{"formula": "N2O adsorbed on the Mo(110)(2×1)-O surface with O in threefold hollows at 1/2 ML", "case": "intact molecule, surface coverage 0.89 nm^-2", "xc": "vdW-DF2", "remark": "at best metastable, as a reacted form is lower in r2SCAN+rVV10", "shortest interfacial N-Mo bond, adsorbate N to substrate Mo [Å]": 2.10}